Simulation summary

Within r²SCAN, tetragonal barium terbium niobium oxide Ba₂TbNbO₆ (I4/m) is found to have an electrons per atom (filled shells, Ba 5p) of 5.9, a band centre from the valence band top (filled shells, Ba 5p) of -10.61 eV, an electrons per atom (filled shells, Tb 5d) of 1.4, a band centre from the valence band top (filled shells, Tb 5d) of -2.28 eV, an electrons per atom (filled shells, Nb 4d) of 2.6 and a band centre from the valence band top (filled shells, Nb 4d) of -3.09 eV.